Computed values

ScHfRu$_{2}$ (space group Fm$\bar{3}$m, no. 225) by r2SCAN => volumetric mass density 10.71 g/cm3, decomposition energy (negative if stable) -7 meV/atom, cohesive energy 6.51 eV atom⁻¹, DOS at the Fermi level 0.43 per eV per atom
tetragonal perovskite TiSnO3 (space group P4mm) by r2SCAN => volumetric mass density 5.37 g/cm3, decomposition energy (negative if stable) 94 meV/atom, cohesive energy 5.76 eV atom⁻¹
Ca6GeO8 (space group Fm-3m) by HSE06 => volumetric mass density 3.53 g/cm3, decomposition energy (negative if stable) 72 meV/atom
U8Ge23 (space group P4/mmm), no spin by r2SCAN => volumetric mass density 10.21 g/cm3, cohesive energy 4.53 eV atom⁻¹, DOS at the Fermi level 0.892 per eV per atom
Mg$_{2}$VO$_{4}$Br (space group Pbcm, no. 57) by r2SCAN => volumetric mass density 3.26 g/cm3, decomposition energy (negative if stable) 40 meV/atom, cohesive energy 5.19 eV atom⁻¹
Sc$_{2}$VIr$_{5}$B$_{2}$ (space group P4/mbm, no. 127) by r2SCAN => volumetric mass density 13.87 g/cm3, decomposition energy (negative if stable) 19 meV/atom, cohesive energy 6.93 eV atom⁻¹, DOS at the Fermi level 0.24 per eV per atom
Pb2AsTe4 (space group C2/m) by r2SCAN+rVV10 => volumetric mass density 7.30 g/cm3, decomposition energy (negative if stable) 154 meV/atom, cohesive energy 2.88 eV atom⁻¹, DOS at the Fermi level 0.53 per eV per atom
LiGeTe$_{2}$ (space group P$\bar{1}$, no. 2) by r2SCAN => volumetric mass density 4.74 g/cm3, decomposition energy (negative if stable) -14 meV/atom, cohesive energy 3.00 eV atom⁻¹ [expt.: LiGeTe2 (triclinic): density = 4.9 g/cm³ (X-ray density)]
BaBi2O4 (space group C2/m) by r2SCAN => volumetric mass density 6.82 g/cm3, decomposition energy (negative if stable) -29 meV/atom, cohesive energy 4.40 eV atom⁻¹
Gd3CuO6 (space group P-1) by r2SCAN+U => volumetric mass density 7.84 g/cm3, decomposition energy (negative if stable) 27 meV/atom
KTaO$_{3}$ (space group Pm$\bar{3}$m, no. 221) by r2SCAN => volumetric mass density 7.01 g/cm3, decomposition energy (negative if stable) -86 meV/atom, cohesive energy 6.39 eV atom⁻¹ [expt.: density = 7.022 g/cm³ (cubic perovskite, calculated from crystal structure)]
CdTe by r2SCAN+rVV10 => volumetric mass density 5.72 g/cm3, decomposition energy (negative if stable) -292 meV/atom, cohesive energy 2.42 eV atom⁻¹ [expt.: density = 5.87 g/cm³ (cubic, 300 K), cohesive energy = 2.15 eV per atom]